Computed values

## TlSiS3 (space group P-31m)
DFT-LDA results
average volume per atom: 21.3 Å³ per atom

## CsSrI3 (space group Cmcm, no. 63)
r2SCAN meta-GGA results
average volume per atom: 48.5 Å³ per atom

## MgCdZnSe3 (space group P3m1)
PBEsol+D3(BJ) results
average volume per atom: 24.7 Å³ per atom

## VNi5 (space group C2/m, no. 12), +0.5% uniaxial strain along [001]
r2SCAN meta-GGA results
average volume per atom: 10.7 Å³ per atom